an O vacancy near the interface of an amorphous Al2O3 layer on a MoS2 monolayer (site in the amorphous Al2O3 film, 2.6 Å off interface 2, CN = 3 (Al)) was studied in HSE06+D3(BJ) (remark: one site in one model; this method missed its lab check), where its vertical trap level above EV of monolayer MoS2 for charge 0 to +1 equals 0.60 eV, its structural relaxation energy after vertical charging, q = 0 to q = +1 equals 1.46 eV and its ΔQ (+1/0) equals 2.7 amu^½ Å.